DFT results

With SevenNet-l3i5 (machine-learned potential), we obtain for B1 In2 N1 P2 in Cm, No. 8 a lowest optical phonon frequency at Γ (imaginary shown as negative) of 68.48 cm^-1.
Calculations on BaPd2Zn in Pmmn with SevenNet-l3i5 (machine-learned potential) yield a lowest optical phonon frequency at Γ (imaginary shown as negative) of 43.16 cm^-1.
With PET-OMat-S (machine-learned potential), we obtain for Fe1 Ge2 Hf1 Mn1 in I$\bar{4}$m2, No. 119 a lowest optical phonon frequency at Γ (imaginary shown as negative) of 91.59 cm^-1.
With DFT (PBEsol), we obtain for NbMoInC in P-3m1 a lowest optical phonon frequency at Γ (imaginary shown as negative) of 68.55 cm^-1.
Calculations on Mn1 Ni2 Ta1 in P4/mmm, No. 123 with PET-OMat-S (machine-learned potential) yield a lowest optical phonon frequency at Γ (imaginary shown as negative) of 149.9 cm^-1.
With DFT-LDA, we obtain for ordered Si$_{0.5}$Ge$_{0.25}$Sn$_{0.25}$ in Pmm2, No. 25 a lowest optical phonon frequency at Γ (imaginary shown as negative) of 71.68 cm^-1.
Calculations on Al1 Ni2 Pd1 in P4/mmm, No. 123 with DFT (PBEsol) yield a lowest optical phonon frequency at Γ (imaginary shown as negative) of 154.2 cm^-1.
With EAM (force field), we obtain for Cu1 Pd2 Pt3 in P$\bar{3}$m1, No. 164 a lowest optical phonon frequency at Γ (imaginary shown as negative) of 39.96 cm^-1.
Calculations on InAl2C in P63/mmc with MACE-MPA-0 (machine-learned potential) yield a lowest optical phonon frequency at Γ (imaginary shown as negative) of -36.24 cm^-1.
Calculations on HfMn3Mg8 in P3m1 with MACE-MPA-0 (machine-learned potential) yield a lowest optical phonon frequency at Γ (imaginary shown as negative) of -103.1 cm^-1.
With MACE-MPA-0 (machine-learned potential), we obtain for Hf1 O6 Sn1 Zr1 in P3m1, No. 156 a lowest optical phonon frequency at Γ (imaginary shown as negative) of 96.10 cm^-1.
With PET-OMat-S (machine-learned potential), we obtain for Ge1 Ru3 in P6$_3$/mmc, No. 194 a lowest optical phonon frequency at Γ (imaginary shown as negative) of -53.31 cm^-1.
Calculations on WMo2Al8 in C2/m with PET-MAD-S 1.6 (machine-learned potential) yield a lowest optical phonon frequency at Γ (imaginary shown as negative) of 118.4 cm^-1.
With EAM (force field), we obtain for Al4 Co1 Cu3 in P3m1, No. 156 (remark: doubtful: it relaxed to a cell whose proportions differ from the given one's by over 8%) a lowest optical phonon frequency at Γ (imaginary shown as negative) of 37.81 cm^-1.
Calculations on Ga2 Mg6 Zn1 in P$\bar{6}$2m, No. 189 with DFT (PBEsol) yield a lowest optical phonon frequency at Γ (imaginary shown as negative) of 66.71 cm^-1.
With DFT (PBEsol), we obtain for La3 Nb1 O7 in Pnma, No. 62 (+2.4% equibiaxial strain in (100)) a lowest optical phonon frequency at Γ (imaginary shown as negative) of 55.16 cm^-1, a one-third of the trace of the high-frequency dielectric tensor of 4.985 and a direction-averaged n(0) of 2.233.